Computed values

[PBE] Al4 C6 Zr3 in R-3m, No. 166: density = 4.72 g/cm³, energy above competing phases = 39 meV/atom, cohesive energy = 6.56 eV/atom, states at Fermi level = 0.17 per eV per atom
[r2SCAN] ε-FeO(OH) in Pmn21, No. 31: density = 4.46 g/cm³, energy above competing phases = 7 meV/atom, cohesive energy = 4.61 eV/atom [experiment: FeO(OH) (goethite, Pnma): density 4.28 g/cm³ (natural mineral, given as specific gravity)]
[r2SCAN+rVV10] antifluorite Li2Te in Fm-3m: density = 3.45 g/cm³, energy above competing phases = -243 meV/atom, cohesive energy = 3.09 eV/atom [experiment: density 3.39 g/cm³ (fluorite, X-ray), cohesive energy 2.97 eV per atom (heats of formation)]
[r2SCAN+rVV10] Co1 Cu1 La2 O6 in R-3, No. 148: density = 7.26 g/cm³
[r2SCAN+rVV10] Cu1 I6 Nb1 in P-1, No. 2: density = 5.43 g/cm³, energy above competing phases = 21 meV/atom, cohesive energy = 2.88 eV/atom
[r2SCAN] SrZn2N2 in Pnma: density = 6.22 g/cm³, energy above competing phases = 44 meV/atom, cohesive energy = 3.25 eV/atom
[PBE] NbSiAs in P4/nmm: density = 6.64 g/cm³, energy above competing phases = -54 meV/atom, cohesive energy = 5.44 eV/atom, states at Fermi level = 0.20 per eV per atom
[PBE] MnP-type FeAs in Pnma, No. 62: density = 8.03 g/cm³, energy above competing phases = -20 meV/atom, cohesive energy = 4.16 eV/atom, states at Fermi level = 0.22 per eV per atom [experiment: density 7.85 g/cm³ (orthorhombic)]